Simulation summary

N_Si–H complex near the Si(001)/Al₂O₃ interface, 3.5 Å deep in Si, interface 1, top Al₂O₃/Si(001) interface by HSE06 (remark: one site in one model; shallow levels aren't counted; the passivant doesn't stay bonded at the defect) -> thermodynamically stable charge state across the entire band gap of Si 0.00 e
CH₃NHCH adsorbed on the Mo (110) facet by RPBE//rev-vdW-DF2 (remark: the same calculation in rev-vdW-DF2 missed its lab check) -> formation energy E_f with respect to gaseous CH₄, NH₃ and H₂ 2.15 eV
MgO with the sodium chloride structure, (111)-oriented film under -2% biaxial strain, space group R3̄m, pseudocubic setting with a ≤ b ≤ c by PBEsol (remark: the same calculation in r2SCAN+rVV10 missed its lab check; r2SCAN+rVV10 missed a lab check of how strain shifts anatase's soft mode) -> a-axis soft-mode frequency 421 1/cm, soft phonon frequency for polarization along b 421 1/cm, soft-mode frequency along the c axis 421 1/cm, proportion of the ionic dielectric response along a arising from the soft phonon 0.67, Δε_soft/ε_ion along b 0.67, fraction of the c-axis ionic permittivity due to the soft mode 0.67
amorphous SiO2 with 4.1 OH per nm², reaction O-H* + MoO2Br2 → O-MoOBr2(OH)*, 1.45 nm² cell, gas at 10 Pa by transition-state theory on HSE06-D3(BJ)//r²SCAN+rVV10 (remark: r2SCAN+rVV10 missed its lab check on sticking probabilities; one patch of a glass that a learned potential made; the product can fall back, so it assumes a further step that takes 1 s; the slab has a lower form; with estimated vibrations) -> log10 of the net rate per site in s⁻¹ at 150 °C, ignoring competing reactions -10.0, log10 of the net rate per site in s⁻¹ at 250 °C, ignoring competing reactions -10.9, log10 of the net rate per site in s⁻¹ at 350 °C, ignoring competing reactions -11.4, log10 of the net rate per site in s⁻¹ at 450 °C, ignoring competing reactions -11.8
the reaction IrCp(CO)2* → Ir(CO)2* + (Cp)* on Ir(211) by r²SCAN+rVV10//rev-vdW-DF2 (remark: the same calculation in rev-vdW-DF2 missed its lab check; a pose with a barely broken bond is lower; the barrier may be too low, as DFT didn't follow the whole path; it probably has a faster way to split; an earlier saddle may be higher; the top lies below the separated reactants or products) -> reaction barrier measured from the adsorbed reactant -0.05 eV
(2×1)-reconstructed Si(100) surface with each dimer atom capped by one H, C atom (in C6H18N3Sn; bonded to 3 H and N; one of 6 alike) of the adsorbed product of the step Si-H* + Sn(NMe2)4 → Si-Sn(NMe2)3* + HNMe2, 0.85 nm⁻² coverage by r²SCAN+rVV10 (remark: the product may have lower forms) -> smallest bond length d(C–H) 1.09 angstrom, C-H bond length (max) 1.10 angstrom, internuclear distance of the carbon-nitrogen bond 1.45 angstrom, vertical position with respect to the top non-H surface atom prior to adsorption 4.5 angstrom
polar orthorhombic Pca2₁ ZrO₂ with Y on an Zr site paired with a vacant O site at the 180° domain wall on (010), opposite sign of tetragonal distortion in the two domains, no polar-layer offset, local Pbca structure, defect of charge +1 at fractional coordinates (0, 0, 0) and (0.25, -0.25, 0.25) of the paraelectric parent, 3-coordinated oxygen site, wall area 54 Å² per defect, oxygen crosses the cation plane as the wall moves by HSE06 on r²SCAN+rVV10 geometries (remark: not checked against measurements) -> energy barrier for moving the defect-free domain wall over the same wall area 0.768 eV
YRh₂Ge₂ (I4/mmm, No. 139), structure optimized with r2SCAN by r2SCAN -> mean Fermi velocity vF 5.66 ×10⁵ m/s